First-principles data

crystal & symmetry & case & functional & remark & defect formation enthalpy ΔH$_f$ [eV] \\
\hline
MgScB$_4$ & Pmmm & neutral B vacancy (site 2 of 2), pure-element reservoirs, 24-atom supercell & DFT (PBE) & doubtful: it includes the strain energy of another functional's geometry & 2.60 \\
W$_2$MoSi$_6$ & C222 & neutral W vacancy, pure-element reservoirs, 36-atom supercell & r2SCAN meta-GGA & doubtful: it includes the strain energy of another functional's geometry & 2.53 \\
NaMgBO3 & C2/c & neutral B vacancy, 36-atom cell, from the pure elements & r2SCAN meta-GGA & - & 10.56 \\
LaIrSi$_3$ & I4mm & neutral Si vacancy (5-fold site), pure-element reservoirs, 45-atom supercell & r2SCAN+D3(BJ) & - & 2.12 \\
Zr4CN3 & Pm-3m & neutral Zr vacancy (next to 2 C and 4 N), 32-atom cell, from the pure elements & r2SCAN meta-GGA & doubtful: it includes the strain energy of another functional's geometry & 4.40 \\
Zn3SSeTe & P3m1, no. 156 & neutral vacant Te site (Va_Te), 24-atom supercell, elemental reference states & DFT-LDA & doubtful: it includes the strain energy of another functional's geometry & 3.65 \\
Ga$_2$AlSb$_3$ & Cm & neutral Sb vacancy (next to 2 Al and 2 Ga), pure-element reservoirs, 30-atom supercell & PBEsol+D3 & doubtful: it includes the strain energy of another functional's geometry & 3.12 \\
GeSi$_2$ & Cm & neutral Ge-on-Si antisite defect (site 2 of 8), in the silicon-rich limit, using a cell of 24 atoms & DFT (PBEsol) & - & -0.03 \\
ordered WS$_{1.25}$Se$_{0.75}$ & P3m1 & neutral Se vacancy (site 3 of 3), pure-element reservoirs, 36-atom supercell & optB88-vdW & doubtful: it includes the strain energy of another functional's geometry & 2.18 \\
CuAl$_2$S$_4$ & - & neutral S vacancy (next to 3 Cu) in a sheet, pure-element reservoirs, 28-atom supercell & PET-OMat-S (machine-learned potential) & - & 0.24 \\
orthorhombic CaH$_2$ & - & neutral Ca vacancy, in the calcium-rich limit, using a cell of 24 atoms & SevenNet-0+D3(BJ) (machine-learned potential) & - & 4.15 \\
CdZn$_5$S$_6$ & P3m1 & neutral S vacancy (site 5 of 6), pure-element reservoirs, 36-atom supercell & PBE+D3 & doubtful: it includes the strain energy of another functional's geometry & 3.76 \\
Bi$_2$GeO$_5$ & Cmc2$_1$ & neutral Bi vacancy, pure-element reservoirs, 32-atom supercell & DFT (PBEsol) & - & 6.73 \\
CuIn$_5$Se$_8$ & F-43m & neutral In vacancy (4-fold site), pure-element reservoirs, 28-atom supercell & r2SCAN meta-GGA & - & 3.43 \\
MgZn$_2$S$_2$Se & P3m1 & neutral Se-on-S antisite defect (next to 3 Mg and 1 Zn), pure-element reservoirs, 24-atom supercell & DFT (PBE) & - & 0.43 \\
In$_2$CS & R3m & neutral In vacancy (4-fold site), pure-element reservoirs, 28-atom supercell & DFT (PBEsol) & doubtful: it includes the strain energy of another functional's geometry & 2.81 \\
B$_3$N$_2$P & P3m1 & neutral P vacancy, pure-element reservoirs, 24-atom supercell & r2SCAN+rVV10 & doubtful: it includes the strain energy of another functional's geometry & 2.55 \\
ordered GaP$_{0.5}$Sb$_{0.5}$ & P-4m2 & neutral Sb vacancy, pure-element reservoirs, 32-atom supercell & DFT (PBE) & - & 1.74 \\
ordered W$_{0.5}$Mo$_{0.5}$Se$_2$ & P-6m2 & neutral Mo-on-Se antisite defect (next to 3 W), pure-element reservoirs, 24-atom supercell & DFT (PBEsol) & doubtful: it includes the strain energy of another functional's geometry & 5.18 \\
Ga$_5$AlP$_2$As$_4$ & Pm & neutral As vacancy (site 2 of 4), pure-element reservoirs, 24-atom supercell & SevenNet-0+D3(BJ) (machine-learned potential) & - & 2.70 \\
CdTiO$_3$ & Imma & neutral Ti vacancy, pure-element reservoirs, 40-atom supercell & MACE-MPA-0 (machine-learned potential) & - & 14.22 \\
PtSiS & P213 & neutral Pt vacancy, 24-atom cell, from the pure elements & r2SCAN+rVV10 & doubtful: it includes the strain energy of another functional's geometry & 4.98 \\
Ge$_2$InSbTe$_5$ & P3m1 & neutral Sb vacancy, pure-element reservoirs, 36-atom supercell & rVV10 & - & 0.54 \\
Fe & Fm-3m & neutral H interstitial, pure-element reservoirs, 27-atom supercell & DFT (PBEsol) & - & -0.10 \\
MoIr3 & Pm-3m & neutral O interstitial, 32-atom cell, Ir-rich & DFT (PBEsol) & - & 2.06 \\
Sn$_2$SiGe$_3$ & P3m1 & neutral Si vacancy (next to 4 Sn), pure-element reservoirs, 36-atom supercell & MACE-MPA-0 (machine-learned potential) & - & 0.96 \\
LiCuZr4S8 & I-4m2 & neutral Cu-on-S antisite (next to 1 Li and 3 Zr), 28-atom cell, from the pure elements & DFT (PBE) & - & 3.94 \\
IrPt & R-3m & neutral Ir vacancy, in the iridium-rich limit, using a cell of 32 atoms & optB88-vdW & doubtful: it includes the strain energy of another functional's geometry & 1.07 \\
As$_2$S$_3$ & - & neutral S vacancy (site 1 of 6) in a sheet, in the sulfur-rich limit, using a cell of 20 atoms & DFT (PBEsol) & - & 0.55 \\
Al3As2Sb & I-4m2 & neutral Sb vacancy, 30-atom cell, from the pure elements & PET-OMAD-S (machine-learned potential) & - & 2.31 \\
alpha-AgAlO$_2$ & - & neutral Ag vacancy, pure-element reservoirs, 28-atom supercell & PBEsol+D3(BJ) & doubtful: it includes the strain energy of another functional's geometry & 1.64 \\
Ga6P2AsSb3 & P3m1 & neutral Ga vacancy (site 6 of 6), 36-atom cell, from the pure elements & DFT-LDA & doubtful: it includes the strain energy of another functional's geometry & 2.41 \\